Simulation summary

Calculations on Ag2ErTbSe4 (space group #35) with DFT-r2SCAN yield an atomic volume of 24.3 Å^3/atom.

Calculations on VZn2BiO6(100) surface (space group #2) (outermost layer O, subsurface O and O, from the bulk band edges) with DFT-r2SCAN yield an E_vac − E_VBM of 6.58 eV.